r2SCAN+rVV10 predicts that a neutral Ga antisite on the Fe site (14-fold site) in Fe8 Ga1 in I4/mmm (27-atom cell, Ga-rich) (remark: doubtful: it includes the strain energy of another functional's geometry) has an E_form of -0.28 eV.